Simulation summary

When Ca4Ag4Cd (I4/mmm) (metal: Ca, role: anode) is calculated with r2SCAN, the mean discharge potential against calcium with a lower cut-off of 0.05 V is 0.09 V, the Ca storage capacity down to 0.05 V is 330 mAh/g and the volume change on Ca uptake down to 0.05 V is 64 %.